[ωB97X-D3(BJ)] gaseous InBr3(C2H4)⁺, doublet, cation of: tribromo(ethylene)indium: smallest Br-In-C2H4 angle = 105 degrees, largest Br-In-C2H4 angle = 106 degrees